{"compound": "orthorhombic ordered Hf2TiSi0.5Ge1.5", "space_group": "Amm2", "system": "+1.2% uniaxial strain parallel to [100]", "method": "r2SCAN meta-GGA", "density of states within about 0.2 eV of the Fermi level [states/eV per atom]": 0.747, "energy relative to the unstrained cell [meV/atom]": 1.538, "uniaxial stress, positive in tension [GPa]": 2.182}
{"compound": "rhombohedral Ti2V2C3", "space_group": "R3m", "system": "6 GPa", "method": "MS0", "remark": "doubtful: the average over energy may be far from the value at the Fermi level itself, and can even change the other way", "density of states within about 0.2 eV of the Fermi level [states/eV per atom]": 0.377}
{"compound": "Mn3Si", "space_group": "Pm-3n", "system": "at 4 GPa", "method": "HISS", "density of states within about 0.2 eV of the Fermi level [states/eV per atom]": 0.341, "spin polarisation near the Fermi level [%]": 7.66, "largest spin moment on one atom [μB]": 4.117, "experiment": "Mn3Si (DO3, Fm-3m) at ambient pressure: ordered moment = 0.19 μB (for Mn, A,C site)"}
{"compound": "tetragonal NbNi6Si", "space_group": "P4/mmm", "method": "vdW-DF-cx", "density of states within about 0.2 eV of the Fermi level [states/eV per atom]": 0.595}
{"compound": "orthorhombic NbV3Mo2Si2", "space_group": "Pmm2", "method": "r2SCAN+SOC", "density of states within about 0.2 eV of the Fermi level [states/eV per atom]": 0.615}
{"compound": "trigonal Fe6O", "space_group": "P-31m", "method": "r2SCAN-L", "density of states within about 0.2 eV of the Fermi level [states/eV per atom]": 0.759, "spin polarisation near the Fermi level [%]": -75.79, "largest spin moment on one atom [μB]": 2.785}
{"compound": "RuNiCu5Al", "space_group": "Pmm2", "system": "at 4 GPa", "method": "r2SCAN meta-GGA", "density of states within about 0.2 eV of the Fermi level [states/eV per atom]": 0.712}
{"compound": "MnAg3", "space_group": "Pm-3m", "system": "on the lattice of MnPt3", "method": "SCAN+rVV10", "density of states within about 0.2 eV of the Fermi level [states/eV per atom]": 0.412, "mean Fermi velocity [10⁵ m/s]": 7.495, "spin polarisation near the Fermi level [%]": -36.97, "largest spin moment on one atom [μB]": 4.184}